DFT results

- gas-phase reaction TiCl3(OiPr) → TiCl3 + OiPr: ωB97M-V//PBE0-D3(BJ) (remark: not checked against measurements; unsure, as CCSD(T) disagrees) reaction enthalpy for bond cleavage at 298 K 382.0 kJ mol⁻¹, G(products) − G(reactants) at 298 K and 1 bar 330 kJ mol⁻¹, G(products) − G(reactants) at 500 K and 1 bar 292 kJ mol⁻¹, G(products) − G(reactants) at 700 K and 1 bar 255 kJ mol⁻¹
- gas-phase reaction Ti(OEt)4 → Ti(OEt)3 + OEt: r²SCAN-D4//PBE0-D3(BJ) (remark: not checked against measurements) reaction enthalpy for bond cleavage at 298 K 395.2 kJ mol⁻¹
- gas-phase reaction NiCl2(PH3) → NiCl2 + PH3: ωB97M-V//PBE0-D3(BJ) (remark: this method missed its lab check; a ground state's spin is unsure) reaction enthalpy for bond cleavage at 298 K 75.3 kJ mol⁻¹, G(products) − G(reactants) at 298 K and 1 bar 42 kJ mol⁻¹, G(products) − G(reactants) at 500 K and 1 bar 19 kJ mol⁻¹, G(products) − G(reactants) at 700 K and 1 bar -4 kJ mol⁻¹
- the gas-phase reaction Co(C2H4)(CO)2(NO) → Co(CO)2(NO) + C2H4: r²SCAN-D4//PBE0-D3(BJ) (remark: this method missed its lab check; the functionals disagree widely; the program warned about an electronic state) reaction enthalpy for bond cleavage at 298 K 137.0 kJ mol⁻¹
- gas-phase reaction MnCp(CO)2(PH3) → MnCp(CO)(PH3) + CO: r²SCAN-D4//PBE0-D3(BJ) (remark: this method missed its lab check) reaction enthalpy for bond cleavage at 298 K 233.7 kJ mol⁻¹
- the gas-phase reaction Ni(CO)3(PMe3) → Ni(CO)2(PMe3) + CO: r²SCAN-D4//PBE0-D3(BJ) (remark: this method missed its lab check) reaction enthalpy for bond cleavage at 298 K 157.1 kJ mol⁻¹
- gas-phase reaction Mo(CO)5(N2) → Mo(CO)4(N2) + CO: PBE0-D3(BJ) (remark: this method missed its lab check) reaction enthalpy for bond cleavage at 298 K 165.3 kJ mol⁻¹, ΔrS(298 K, 1 bar) 164 J/(mol K)
- gas-phase reaction BMe3(NMe3) → BMe3 + NMe3: PBE0-D3(BJ) (remark: this method missed its lab check) reaction enthalpy for bond cleavage at 298 K 66.4 kJ mol⁻¹, ΔrS(298 K, 1 bar) 204 J/(mol K)
- gas-phase reaction GeCl3(acac) → GeCl3 + acac, acac: acetylacetonato: PBE0-D3(BJ) (remark: not checked against measurements) reaction enthalpy for bond cleavage at 298 K 277.8 kJ mol⁻¹, ΔrS(298 K, 1 bar) 210 J/(mol K)
- gas-phase reaction As(SiH3)3 → As(SiH3)2 + SiH3: ωB97M(2)//PBE0-D3(BJ) reaction enthalpy for bond cleavage at 298 K 289.0 kJ mol⁻¹
- the gas-phase reaction Hf(vinyl)Cl3 → HfCl3 + vinyl: ωB97M-V//PBE0-D3(BJ) (remark: not checked against measurements) reaction enthalpy for bond cleavage at 298 K 355.6 kJ mol⁻¹, G(products) − G(reactants) at 298 K and 1 bar 307 kJ mol⁻¹, G(products) − G(reactants) at 500 K and 1 bar 274 kJ mol⁻¹, G(products) − G(reactants) at 700 K and 1 bar 241 kJ mol⁻¹
- gas-phase reaction Sb(iBu)3 → Sb(iBu)2 + iBu: PBE0-D3(BJ) reaction enthalpy for bond cleavage at 298 K 231.9 kJ mol⁻¹, ΔrS(298 K, 1 bar) 208 J/(mol K)
- gas-phase reaction Se(tBu)Cl → SeCl + tBu: ωB97M(2)//PBE0-D3(BJ) reaction enthalpy for bond cleavage at 298 K 260.7 kJ mol⁻¹
- gas-phase reaction IrBr → Ir + Br: r²SCAN-D4//PBE0-D3(BJ) (remark: not checked against measurements; spin-orbit coupling is treated only roughly) reaction enthalpy for bond cleavage at 298 K 310.7 kJ mol⁻¹
- gas-phase reaction WCl(OH)5 → W(OH)5 + Cl: r²SCAN-D4//PBE0-D3(BJ) reaction enthalpy for bond cleavage at 298 K 309.1 kJ mol⁻¹
- gas-phase reaction Ge(NEtMe)4 → Ge(NEtMe)3 + NEtMe: ωB97M-V//PBE0-D3(BJ) (remark: not checked against measurements) reaction enthalpy for bond cleavage at 298 K 313.3 kJ mol⁻¹, G(products) − G(reactants) at 298 K and 1 bar 245 kJ mol⁻¹, G(products) − G(reactants) at 500 K and 1 bar 199 kJ mol⁻¹, G(products) − G(reactants) at 700 K and 1 bar 154 kJ mol⁻¹
- the gas-phase reaction In(thd)3 → In(thd)2 + thd, thd: 2,2,6,6-tetramethyl-3,5-heptanedionato: PBE0-D3(BJ) (remark: not checked against measurements) reaction enthalpy for bond cleavage at 298 K 376.9 kJ mol⁻¹, ΔrS(298 K, 1 bar) 258 J/(mol K)
- gas-phase reaction Mg(acac)2(C2H4) → Mg(acac)2 + C2H4, acac: acetylacetonato: r²SCAN-D4//PBE0-D3(BJ) (remark: not checked against measurements; a ligand is only loosely held) reaction enthalpy for bond cleavage at 298 K 13.0 kJ mol⁻¹
- gas-phase reaction SeMeCl → SeCl + Me: r²SCAN-D4//PBE0-D3(BJ) reaction enthalpy for bond cleavage at 298 K 239.7 kJ mol⁻¹
- gas-phase reaction Ge(CH2Ph)Cl3 → GeCl3 + CH2Ph: PBE0-D3(BJ) reaction enthalpy for bond cleavage at 298 K 264.7 kJ mol⁻¹, ΔrS(298 K, 1 bar) 186 J/(mol K)
- gas-phase reaction AlCl3(SMe2) → AlCl3 + Me2S: ωB97M(2)//PBE0-D3(BJ) (remark: this method missed its lab check) reaction enthalpy for bond cleavage at 298 K 121.6 kJ mol⁻¹
- gas-phase reaction Si(NH2)(NMe2)3 → Si(NMe2)3 + NH2: ωB97M(2)//PBE0-D3(BJ) (remark: not checked against measurements) reaction enthalpy for bond cleavage at 298 K 469.7 kJ mol⁻¹
- gas-phase reaction InMe2(GeH3) → InMe2 + GeH3: ωB97M(2)//PBE0-D3(BJ) (remark: not checked against measurements) reaction enthalpy for bond cleavage at 298 K 258.2 kJ mol⁻¹
- gas-phase reaction VI3 → VI2 + I: ωB97M(2)//PBE0-D3(BJ) reaction enthalpy for bond cleavage at 298 K 209.8 kJ mol⁻¹
- gas-phase reaction Cr(OAc)3 → Cr(OAc)2 + OAc: ωB97M-V//PBE0-D3(BJ) (remark: not checked against measurements) reaction enthalpy for bond cleavage at 298 K 351.4 kJ mol⁻¹, G(products) − G(reactants) at 298 K and 1 bar 293 kJ mol⁻¹, G(products) − G(reactants) at 500 K and 1 bar 253 kJ mol⁻¹, G(products) − G(reactants) at 700 K and 1 bar 213 kJ mol⁻¹
- gas-phase reaction InMe2(OPh) → InMe2 + OPh: r²SCAN-D4//PBE0-D3(BJ) (remark: not checked against measurements) reaction enthalpy for bond cleavage at 298 K 265.7 kJ mol⁻¹
- gas-phase reaction Rh(tfac)3 → Rh(tfac)2 + tfac, tfac: trifluoroacetylacetonato: ωB97M(2)//PBE0-D3(BJ) (remark: not checked against measurements) reaction enthalpy for bond cleavage at 298 K 318.0 kJ mol⁻¹
- gas-phase reaction RhCp(CO)(py) → RhCp(py) + CO, py: pyridine: PBE0-D3(BJ) (remark: not checked against measurements) reaction enthalpy for bond cleavage at 298 K 145.6 kJ mol⁻¹, ΔrS(298 K, 1 bar) 134 J/(mol K)
- gas-phase reaction TaO(OiPr)3 → TaO(OiPr)2 + OiPr: r²SCAN-D4//PBE0-D3(BJ) (remark: not checked against measurements) reaction enthalpy for bond cleavage at 298 K 474.7 kJ mol⁻¹
- gas-phase reaction HfF(OH)3 → HfF(OH)2 + OH: CCSD(T)//PBE0-D3(BJ) (remark: not checked against measurements) reaction enthalpy for bond cleavage at 298 K 549.3 kJ mol⁻¹
- gas-phase reaction Ti(C5Me5)H3 → Ti(C5Me5)H2 + H: r²SCAN-D4//PBE0-D3(BJ) (remark: not checked against measurements; a structure keeps a stray imaginary mode) reaction enthalpy for bond cleavage at 298 K 256.5 kJ mol⁻¹
- gas-phase reaction TeHCl → TeH + Cl: CCSD(T)//PBE0-D3(BJ) (remark: spin-orbit coupling is treated only roughly) reaction enthalpy for bond cleavage at 298 K 237.1 kJ mol⁻¹